DFT results

We ran PBEsol on RbAlPH (space group P6_3mc) and found that its mean electron mass is 0.43 electron masses.
When NaClF (space group I4/mmm) is calculated with r2SCAN, the mean electron mass is 1.10 electron masses.
When Li5PSe (space group P4/mmm) is calculated with HSE06, the mean electron mass is 0.44 electron masses.
We ran PBEsol on Cd2HgSnTe4 (space group P1) and found that its mean electron mass is 0.16 electron masses.